DFT results

Calculations on Nb5Au (P2/m) with r2SCAN meta-GGA yield a cell parameter a of 4.646 angstrom, a b of 3.395 angstrom, a lattice parameter c of 7.136 angstrom, a mass density of 10.32 g/cc, an average nearest-neighbor distance ⟨d_NN⟩ of 2.802 angstrom and an average bond length from Au to its 14 closest atoms of 3.041 angstrom.
Calculations on In3GaTe4 (Cm) with HSE06+D3 yield an atomic volume of 35 Å^3/atom.
Calculations on Lu substituting for La (next to 3 As, 2 Bi and 1 Te) in La6BiAs3Te2 (P-1) (1 in 18) with r2SCAN meta-GGA yield an electronic DOS in a window of about ±0.4 eV centered on the Fermi energy of 0.374 states/eV per atom.
With r2SCAN meta-GGA, we obtain for a (100) slab of Zr4NiGa (I422) (slab thickness = 10.0 Å) a surface formation energy of 2.0 J m-2.
Calculations on Zr2CoNi2PdGe3 (Amm2) with HSE12s (remark: doubtful: the cell and its end members may not have kept one structure) yield an enthalpy of mixing ΔH_mix from the Amm2 end members Zr2CoPd3Ge3 and Zr2CoNi3Ge3 of -9.230 meV per atom.
Calculations on Ca12SnSi3O4 (Im-3m) with r2SCAN meta-GGA yield a threshold energy for strong absorption (10 per micrometer) of 0.468 eV, a R at 589 nm of 27.71 %, an index of refraction n for 589 nm light of 2.975, an extinction coefficient at 589 nm of 0.813, an index of refraction n for 193 nm light of 1.188 and an extinction coefficient at 193 nm of 1.578.
Calculations on a neutral In interstitial in In2Ga2PAs3 (Fmm2) (32-atom cell) with DFT (PBEsol) yield a calculated electronic gap between occupied and empty levels of 0.000 eV.
Calculations on the (11-20) surface of LiBa2CuP2 (P-6m2) (4.3 Å film) with WC yield a VBM depth below vacuum of 1.8 eV.
With r2SCAN meta-GGA, we obtain for the (110) surface of TiIr8 (I4/mmm) (17.2 Å film) an average nearest-neighbor distance ⟨d_NN⟩ of 2.675 angstrom, a film thickness (nucleus to nucleus) of 15.22 angstrom and a minimum interatomic distance of 2.619 angstrom.
With BEEF-vdW, we obtain for a neutral vacancy on the Sc sublattice (next to 8 Au) in Sc4PtAu3 (Pmmm) (32-atom supercell) an electronic DOS in a window of about ±0.4 eV centered on the Fermi energy of 0.772 states/eV per atom.
With WC, we obtain for Cd2Si2P3As (C2) a m_e* of 0.33 m_0.
With r2SCAN meta-GGA, we obtain for a (10-11) slab of Pt2Ag3 (R-3m) (slab thickness = 7.2 Å) an electronic DOS in a window of about ±0.2 eV centered on the Fermi energy of 0.477 states/eV per atom.
Calculations on a (100) slab of Ti2Mo3 (C2/m) (slab thickness = 19.0 Å) with r2SCAN meta-GGA yield a WF of 3.5 eV.
Calculations on Pd7SnPb7 (Pm) with r2SCAN meta-GGA yield a mass density of 11.64 g/cc, an average nearest-neighbor distance ⟨d_NN⟩ of 2.805 angstrom, a cell parameter a of 5.752 angstrom, a b of 4.360 angstrom, a lattice parameter c of 13.40 angstrom and a β angle of the conventional unit cell of 100.8 degrees.
With r2SCAN meta-GGA, we obtain for CaFe2BiO6 (R3) a ΔH_f of -1.8 eV atom⁻¹.
Calculations on a (11-20)-oriented film of Mg2InN (film thickness ~8 Å, plane indexed on the ordered lattice, Sc replacing the outermost In atoms) with HSE06 hybrid DFT (remark: doubtful) yield an electronic DOS in a window of about ±0.2 eV centered on the Fermi energy of 0.245 states/eV per atom.
Calculations on a vanadium substitutional on Ta in Ta2Pd3 (I4/mmm) (sublattice concentration 1/10) with HSE06 hybrid DFT yield a ΔE_sub of 0.2 eV.
With SevenNet-0 (machine-learned potential), we obtain for Li4IrO5 (I4/m) (remark: doubtful: it relaxed to a cell whose proportions differ from the given one's by over 8%) a G_Hill of 23.60 GPa, an E_Hill of 61.54 GPa, a C11 of 58.59 GPa, a C12 of 35.02 GPa, a C13 of 79.69 GPa and a C33 of 173.4 GPa.
With rev-vdW-DF2, we obtain for WV3Se8 (Cm) a ΔH_f of -0.7 eV atom⁻¹.
With HSE06+D3(BJ), we obtain for WMo3ReS10 (Cm) an electronic DOS in a window of about ±0.4 eV centered on the Fermi energy of 0.202 states/eV per atom.
Calculations on Ta3V3CrGa (R3) with MACE-MPA-0 (machine-learned potential) yield a transverse sound velocity v_t of the polycrystalline aggregate of 2.325 km s⁻¹ and a θ_D from elastic constants of 313.6 K.
With HSE06 hybrid DFT, we obtain for a (100) slab of Cu7Al3 (C2/m) (slab thickness = 12.8 Å) a calculated band gap of 0.0 eV.
Calculations on a Zr substitutional on Ru in L12 NbRu3 (sublattice concentration 1/24) with DFT (PBEsol) yield an electronic DOS in a window of about ±0.4 eV centered on the Fermi energy of 1.080 states/eV per atom.
Calculations on a Bi substitutional on Hf in HfPtSi (Pnma) (sublattice concentration 1/8) with HSE06 hybrid DFT yield a ΔE_sub of 4.9 eV.
With HSE06 hybrid DFT, we obtain for a neutral O vacancy (4-fold site) in RbAmCO5 (P63/mmc) (48-atom cell, from the pure elements) (remark: doubtful: it includes the strain energy of another functional's geometry) a formation energy E_f of 2.1 eV.
Calculations on a Ti substitutional on Sc (next to 3 Ga, 1 Ni, 4 Ru and 6 Sc) in Sc4Ru2NiGa (R-3m) (sublattice concentration 1/16) with DFT (PBEsol) yield a ΔE_sub of 0.1 eV.
With r2SCAN+SOC, we obtain for a (100) slab of Ag2CuIn4 (C2/m) (slab thickness = 11.9 Å) an electronic DOS in a window of about ±0.2 eV centered on the Fermi energy of 0.339 states/eV per atom.
Calculations on a neutral Zn antisite on the Br site in a sheet of zinc bromide (in the zinc-rich limit, using a cell of 36 atoms) with DFT (PBEsol) yield a formation energy E_f of 2.1 eV.
With HSE06 hybrid DFT, we obtain for a (11-20) slab of Cd2Zn2S3Te (R3m) (slab thickness = 6.1 Å) an E_vac − E_CBM of 3.5 eV.
With PET-OMat-S (machine-learned potential), we obtain for a (10-10) slab of V2GaC MAX phase (slab thickness = 5.0 Å) a surface formation energy of 2.6 J m-2.
Calculations on MgNi2P2 (I4/mmm) with DFT (PBEsol) yield a lowest zone-center optical phonon frequency (negative if imaginary) of 131.6 cm-1.
Calculations on the (110) surface of YScRhPt (P4mm) (7.0 Å film) with DFT-LDA yield a WF of 3.9 eV.